1. YRhO3 in Pnma, (121) surface: r2SCAN valence band maximum below the vacuum level 5.1 eV
2. Ta3B4 in No. 71: r2SCAN density 13.49 g/cc, energy of cohesion 7.77 eV/atom, electronic density of states at the Fermi level N(EF) 0.244 per eV per atom [experimental value: density = 13.5 g/cm³ (D7b, orthorhombic)]
3. GeNbSe in No. 129: r2SCAN E_form -0.6 eV/atom
4. TiRh2Sn2 in No. 59, (101) surface: r2SCAN vacuum work function 3.8 eV
5. RbBi3O4I2 in No. 38: r2SCAN G 20 GPa, Young's modulus (Y) 51 GPa
6. HfV2O6 in No. 12: HSE06 mean atomic volume 14 Å³ per atom
7. MgZn in No. 51: r2SCAN net magnetic moment μ 0.0 μ_B/atom
8. CdZn3Te4 in No. 215, (210) surface: r2SCAN+rVV10 surface energy per unit area 0.5 J/m2
9. KZnSb in P4/nmm: r2SCAN+rVV10 net magnetic moment μ 0.0 μ_B/atom
10. Na2PdO2 in No. 71: HSE06 computed band gap 3.1 eV
11. Hf2N in No. 136, (111) surface: r2SCAN Ead of H using r²SCAN -1.36 eV, Ead of N using r²SCAN -4.04 eV, hydrogen adsorption energy minus nitrogen adsorption energy with the r2SCAN meta-GGA functional 2.686 eV
12. KDyTe2 in R-3m: optB86b-vdW mean atomic volume 35 Å³ per atom
13. Ba2Cr2Ti4O13 in No. 12: r2SCAN+U computed smallest direct band-gap energy Eg,dir 2.47 eV
14. GdGaGe in P3m1: r2SCAN mean atomic volume 21 Å³ per atom
15. Mn4FeGe3 in No. 162, (0001) surface: r2SCAN vacuum work function 4.1 eV
16. Sc2NiSi in No. 38: r2SCAN density 4.20 g/cc, decomposition energy ΔEd (compound minus competing phases) 55 meV/atom, energy of cohesion 5.03 eV/atom, electronic density of states at the Fermi level N(EF) 0.52 per eV per atom